Simulation summary

When the reaction O-V(NEtMe)3* + H2O → O-V(NEtMe)2(OH)* + HNEtMe (co-reactant's ligand exchange; following O-H* + V(NEtMe)4 → O-V(NEtMe)3* + HNEtMe; the grafted V is bonded to one O of the surface) on hydroxylated α-cristobalite SiO$_{2}$(101) with 4.9 single silanols per nm² (1.63 nm² simulation cell) is calculated with r2SCAN+rVV10, the V-O bond length of the newly formed bond in the product is 1.90 Å and the H-O bond length of the newly formed bond in the product is 0.99 Å.